First-principles data

crystal & space group & case & functional & remark & result \\
\hline
gas-phase Ti(CH$_3$CH(CH$_3$)O)4 + HCl → Ti(CH$_3$CH(CH$_3$)O)3Cl + CH$_3$CH(CH$_3$)OH & - & - & ωB97X-D3(BJ) & - & Ti-Cl distance (new bond in the first product) 2.25 Å; Ti-Cl Mayer bond order (new bond in the first product) 1.00; Hirshfeld charge on the Ti in the first product 0.55 e; H-O distance (new bond in the second product) 0.96 Å; H-O Mayer bond order (new bond in the second product) 0.98 \\
monoclinic ZrO$_2$ & P2$_1$/c, No. 14 & As substitutional on O, O site with 4 Zr ligands, mean bond length 2.21 Å, net spin moment 0 μB when the charge is +5 and 1 μB when it is +4, metastable geometry at charge +5 & HSE & it has rearranged away from the named sites; one charge is never the lowest (negative U); an unsure charge correction; the carrier changes its orbital on the way; one vibration describes it poorly; such barriers missed their lab check, and real ones can be far lower & Marcus capture barrier (electron capture at charge +5) 0.21 eV \\
bare GaN(10-10) & - & ordered monolayer of the carboxylic acid C13H23F3O2 (R-COOH → RCOO* + H*, R = 12,12,12-trifluorododecyl, H* on a surface anion), 3.04 molecules per nm², 1 per cell & optB88-vdW on rev-vdW-DF2 geometries & not checked against measurements & reaction energy per molecule (from the uncoated surface and the gas, negative if favourable) -4.90 eV \\
acidic In–As hydrolysis (cluster: In(OH)$_2$(H$_2$O)-AsH$_2$, model for: InAs, etchant: aq. H$_3$O⁺) & - & +1 explicit H2O, [etchant] = 1 M, hydrolytic route & B3LYP-D4/C-PCM & this method missed its lab check; the metal has fewer neighbors than in many solids, so may react far more easily than its film; the metal may hold too few waters; with so few waters the barrier may be far off; ωB97M-V's barriers on metals are below measured ones & Gibbs energy rise at 25 °C (between the two points that set ωB97M-V's barrier) 96.0 kJ/mol \\
gas-phase ligand exchange Cu(P(CH3)3)(acac) + BH3 → CuH(P(CH3)3) + BH2OC(CH3)(CHC(CH3)(O)) & - & acac: acetylacetonate & ωB97X-D3(BJ) & - & reaction entropy at 298 K and 1 bar -2.8 J/(mol K); zero-point contribution to the reaction enthalpy 11.1 kJ/mol \\
2H-AlN & - & C substitutional on N paired with a Zr substitutional on Al, charge +1, spin 1/2, about C3v symmetry, nucleus: N with 4 Al at 1.90 to 1.96 Å, 5.08 Å from the atom with the most spin & HSE & - & isotropic ¹⁴N hyperfine coupling a 0.97 MHz; axial ¹⁴N hyperfine coupling b (A∥ = a + 2b) 0.60 MHz; quadrupole coupling eQVzz/h of ¹⁴N 0.55 MHz; field-gradient asymmetry η 0.00; net spin on the atom (in its Voronoi cell) 0.011 electrons; net p spin on the atom (in its PAW sphere) 0.008 electrons \\
the reaction cyclo[CH(CH2CH3)CH2CH2CH2CH2]* → cyclo[C(CH2CH3)CH2CH2CH2CH2]* + H* on Co/Si-terminated CoSi2(110) & - & - & r²SCAN+rVV10//rev-vdW-DF2 & the same calculation in rev-vdW-DF2 missed its lab check & activation barrier from the adsorbed reactant 1.26 eV; energy of the transition state relative to the gas-phase reactant 0.48 eV \\
SnF$_4$ (001) & - & reaction Sn(tfac)2* + 2 F* → Sn vacancy + SnF2(tfac)2(g) (tfac = trifluoroacetylacetonate) at a top Sn atom (originally bonded to 6 F), surface area of 1.65 nm² per cell & ωB97M-V//r²SCAN+rVV10 & not checked against measurements & desorption energy of the etch product 3.65 eV \\
amorphous gallium-zinc oxide (1:1 Ga:Zn) & - & Zn atom (bonded to 4 O; 3.24 Å from the defect) at interstitial H (charge -1; as a hydroxyl; nearest metals Zn at 2.2 Å, Zn at 2.5 Å, Ga at 2.7 Å, Ga at 2.8 Å and Ga at 3.0 Å) & LAK on r²SCAN geometries & such values missed their lab check; a learned potential made the glass; metals trap two of the electrons & quadrupole coupling C_Q of ⁶⁷Zn 22.2 MHz \\
HfO2 & Pca21 & C on O's site next to Zr on Hf's site, charge +1, spin 1/2, on the O site with 4 Hf at a mean 2.18 Å, about C1 symmetry, nucleus: Hf with 7 O at 2.03 to 2.25 Å, 4.51 Å from the atom with the most spin & r²SCAN on HSE06 geometries & the electron may be partly the host's own & net spin on the atom (in its Voronoi cell) 0.005 electrons \\
a Si dangling bond (backed by three O) near the interface of SiO2 on Si(110) & - & 4.3 Å into the amorphous SiO2 from interface 2, total charge 0, reaction: Si-H + HF → Si-F + H2 & RPBE & one path at one site in one model; not checked against measurements & reverse barrier 2.49 eV \\
H_i near the HfO$_2$/SiO$_2$/Si$_{0.75}$Ge$_{0.25}$(001) interface (Si$_{0.75}$Ge$_{0.25}$ strained to Si) & - & 0.3 Å into the amorphous SiO2 from interface 4, the lower (001) face of Si0.75Ge0.25 against SiO2, bonded to 1 O at charge +1, bonded to 1 Si at charge -1 & TASK & one site in one model; one charge is only metastable; not converged with the cell's size; its depth differs with its charge; the same calculation in HSE06 missed its lab check & transition level above valence band of Si0.75Ge0.25 (+1/-1) -0.24 eV \\
beta-Ga2O3 & C2/m & C on O's site next to interstitial H, on the O site with 3 Ga neighbours at a mean 1.91 Å, net spin 0 μB at charge +1 and 1 μB at charge 0, in a metastable form at charge +1 & HISS & a lower electronic state was found; one charge is never the lowest (negative U); the host also self-traps holes; such values missed their lab check & vertical emission energy if radiative (hole capture at charge 0) 0.52 eV \\
reaction Cu(hfac)2* → Cu(hfac)* + hfac* on Al-terminated θ-CuAl2(001) precovered with 10.9 H per nm² & - & 1.83 nm² cell, hfac: hexafluoroacetylacetonate & optB88-vdW//rev-vdW-DF2 & the same calculation in rev-vdW-DF2 missed its lab check on clean surfaces' barriers; the surface itself rearranges; the layer rearranges into a higher form than its reference, and a lower one may exist; it may split as it lands; the saddle has no imaginary mode on a rigid slab & activation barrier from the adsorbed reactant 0.06 eV \\
amorphous indium-gallium oxide (1:5 In:Ga) & - & Ga atom (neighbours O at 1.94, 1.94, 1.97, 2.00 and 2.26 Å; H at 1.65 Å; nearest metal Ga at 2.89 Å; 1.65 Å from the defect) at interstitial H (charge -1; as H on metal; nearest metals Ga at 1.6 Å, Ga at 1.7 Å, Ga at 2.7 Å, Ga at 3.1 Å and Ga at 3.1 Å) & r²SCAN ΔSCF & not checked against measurements; a learned potential made the glass; usually not the lowest form at this charge; without the cell's charged background, about 0.2 eV higher per unit of positive charge & core-level Ga 2p binding-energy shift (relative to its element's mean in the defect-free film) -0.41 eV \\
Al$_3$Hf & I4/mmm, No. 139 & free-standing [100] NW (diameter 0.62 nm), D0₂₂ structure, 7 atoms per repeat, Al$_5$Hf$_2$ & r²SCAN & magnetic here, unlike the bulk, perhaps spuriously; another spin state competes & largest atomic magnetic moment 0.08 μB; lowest atomic magnetic moment (negative if opposed to the largest) -0.01 μB; net sum of the atomic magnetic moments (per 7-atom cell) 0.19 μB \\
bare Ru(0001) slab & - & Ru atom (bonded to 5 O, and to 2 Ru of the surface) of intact adsorbed Ru(acac)3, adsorbed at a surface density of 0.63 × 10¹⁴ per cm² & PBEsol ΔSCF on r²SCAN+rVV10 geometries & its lab check passed, but had no case like this; partly dissociated, with a bond stretched by over 18%; less sure for a transition metal in a compound & core-level Ru 3d5/2 binding energy (from the Fermi level, calibrated to one measured line) 280.54 eV; core-level Ru 3d5/2 binding-energy shift (relative to the substrate's own line) 0.54 eV \\
Ir & Fm$\bar{3}$m, No. 225 & (111) cleavage through a layer of substitutional Zr on Ir sites, 1 Zr per 4 primitive in-plane unit cells (planar density 3.91 × 10¹⁴ cm⁻²), electrically neutral cell, fracture plane between layers initially 2.22 Å apart & r²SCAN & this method missed its lab check & change in the relaxed work of separation per Zr atom (its segregation energy from the crystal to the new surface, negative if it embrittles) -0.35 eV; relative change in the relaxed work of separation (from the pure crystal's) -4.3 % \\
amorphous indium-zinc oxide (2:1 In:Zn) & - & O atom (of a hydroxyl; neighbours Zn at 1.96 Å (which has 4 O), In at 2.30 Å (6 O), In at 2.30 Å (5 O); H at 0.975 Å; 0.98 Å from the defect) at interstitial H (charge +1; as a hydroxyl; nearest metals In at 2.6 Å, Zn at 2.6 Å, In at 2.7 Å, In at 2.7 Å and In at 3.0 Å) & r²SCAN with a full core hole & such values missed their lab check; a learned potential made the glass; includes a lasting rearrangement of the glass & shift of the onset of the O K-edge absorption (relative to the same atom without the defect) 1.89 eV; shift of the centroid of the O K-edge absorption (relative to the same atom without the defect) 1.29 eV \\
the aqueous cleavage of the Si-N bond of SiF3-N(CH3)SiH3 (a cluster model of SiCN) by HF with H3O⁺ & - & 3 further explicit waters, etchant at 1 mol/L, its parts already together, an alternative to the lowest path found, associative path & LC-ωPBE-D3(BJ)/SMD//B3LYP-D4 & this method missed its lab check; rough, as a constrained structure stands in for a saddle; ωB97M-V's Si-N barriers are far below those from measured etch rates & Gibbs energy barrier at 25 °C (largest rise from the reactants or any minimum reached first) 55.7 kJ/mol \\
amorphous Ga-Zn oxide (Ga:Zn = 2:1) & - & Ga atom (bonded to 5 O; to 4 O without the defect; 2.52 Å from the defect) at interstitial H (charge -1; as a hydroxyl; nearest metals Ga at 2.3 Å, Zn at 2.4 Å, Ga at 2.5 Å, Ga at 2.5 Å and Zn at 2.7 Å) & r²SCAN & such values missed their lab check; a learned potential made the glass; metals trap two of the electrons; includes a lasting rearrangement of the glass & quadrupole coupling C_Q of ⁷¹Ga -15.9 MHz; field-gradient asymmetry η 0.53 \\
MoSi2 & I4/mmm & free-standing 1.19 nm thick (101) film, 12 atomic layers, both faces Si-terminated and cut 0.99 Å above the next Mo layer, with 7.4 H atoms/nm² adsorbed in an ordered layer on the top face & r²SCAN & - & density of states at the Fermi level (per atom of the conductor) 0.305 states/(eV atom) \\
intermediate 3 for the water-mediated scission of the Si–O bond in Si(OH)F$_2$–OSiH$_3$ (model cluster for SiO$_2$) in aqueous solution & - & 4 further explicit waters, in pure water, associative path; at this point: adduct & B3LYP-D4/C-PCM & - & Si-O distance (bond to the leaving group) 1.895 Å \\
gaseous Nb(OH)4 & - & name: tetrahydroxoniobium & G0W0@ωB97X-D3(BJ)//ωB97X-D3(BJ) & not checked against measurements & binding energy of occupied level 1 (counted from the highest, with levels of like energy grouped) 6.9 eV; binding energy of occupied level 2 (counted from the highest, with levels of like energy grouped) 11.4 eV; binding energy of occupied level 3 (counted from the highest, with levels of like energy grouped) 11.7 eV; binding energy of occupied level 4 (counted from the highest, with levels of like energy grouped) 12.0 eV; binding energy of occupied level 5 (counted from the highest, with levels of like energy grouped) 12.3 eV; binding energy of occupied level 6 (counted from the highest, with levels of like energy grouped) 12.7 eV \\